Calculated properties

tetragonal chromium disilicide(110) slab in I4/mmm, #139, d_slab = 6.5 Å by DFT (PBEsol) (remark: doubtful) -> work function Φ 4.35 eV [lab value: CrSi2 (P6222): work function = 3.9 eV (approximate mid-value of reported values)]
Ta3CN2 in Amm2, (010) surface, 9.2 Å film by DFT (PBE) -> work function Φ 4.45 eV